DFT results

amorphous SiO<sub>2</sub> with a surface OH density of 4.1 nm⁻², C atom (in a molecule with no bond to the surface; bonded to 2 H, O and C; C-O 1.43 Å, C-C 1.51 Å; one of 2 alike) of intact adsorbed (3-aminopropyl)triethoxysilane, surface coverage 0.69 nm⁻² by r2SCAN ΔSCF on r2SCAN+rVV10 geometries (remark: not checked against measurements; one small patch, and a learned potential made the glass; the surface is metastable, as it has a lower form) -> core-level C 1s binding-energy shift (relative to C bonded to 2 H, O and C in gaseous APTES) 0.64 eV, initial-state part of the C 1s shift (relative to C bonded to 2 H, O and C in gaseous APTES) 1.16 eV, final-state (screening) part of the C 1s shift (relative to C bonded to 2 H, O and C in gaseous APTES) -0.52 eV
1 ML H(fcc)/Ru(0001), C atom (in CHF2; bonded to H and 2 F, and to Ru of the surface) of reacted CF2 (turned into CHF2 (with H from the slab, on Ru)), surface coverage 0.99 nm⁻² by RPBE ΔSCF on r2SCAN+rVV10 geometries (remark: not checked against measurements; other products may be lower) -> E<sub>B</sub>(C 1s) + Φ(adsorbate-free surface) − E<sub>B</sub>(C 1s of C bonded to 2 F in gas-phase CF<sub>2</sub>) -5.97 eV
H-covered Si(100)-p(2×1) with all dimers doubly occupied (one H per dimer Si), C atom (in C3H7Cl2Si; bonded to 2 H, C and Si) of the adsorbed product of the step Si-H* + Si(nPr)Cl3 → Si-Si(nPr)Cl2* + HCl, surface coverage 0.85 nm⁻² by r2SCAN ΔSCF on r2SCAN+rVV10 geometries (remark: not checked against measurements; the product may have lower forms) -> core-level C 1s binding-energy shift (relative to C bonded to 2 H, C and Si in gaseous Si(nPr)Cl3) -1.61 eV, initial-state part of the C 1s shift (relative to C bonded to 2 H, C and Si in gaseous Si(nPr)Cl3) -0.18 eV, final-state (screening) part of the C 1s shift (relative to C bonded to 2 H, C and Si in gaseous Si(nPr)Cl3) -1.43 eV
hydroxylated monoclinic HfO2(-111), with 2.3 terminal OH and 2.3 bridging OH per nm², C atom (in C9H17HfN2O3; bonded to H, 2 C and Hf; C-C 1.42 to 1.52 Å, C-Hf 2.43 Å; one of 2 alike) of the adsorbed product of the step O-Hf(C5H5)(NMe2)2* + O3 → O-Hf(NMe2)2(C5H5O3)* (earlier: HfCp(NMe2)3 binds at O-H and loses NMe2 as HNMe2), coverage 0.76 per nm² by HSE06 ΔSCF on r2SCAN+rVV10 geometries (remark: not checked against measurements; the product may have lower forms) -> shift in carbon 1s binding energy from that of carbon bonded to H, 2 C and Hf in gaseous cyclopentadienyltris(dimethylamido)hafnium -1.15 eV